Computed values

Pca2₁ HfO2 with 6.25% Sc on cation sites, compensated by vacancies on 1.56% of O sites, (001) film at -2% biaxial strain, one quasi-random Hf30Sc2O63 cell, uniform polarization reversal through the tetragonal structure by HSE06 on r2SCAN+rVV10 geometries (remark: not checked against measurements) => switching barrier 60.6 meV per formula unit
gas-phase abstraction Ni(acac)2 + NH2 → Ni(CH3C(O)CHC(CH2)O)(acac) + NH3, acac: acetylacetonate by ωB97X-D3(BJ) => N-H distance (new bond in the second product) 1.01 Å, N-H Mayer bond order (new bond in the second product) 1.00, Hirshfeld charge on the N in the second product -0.33 e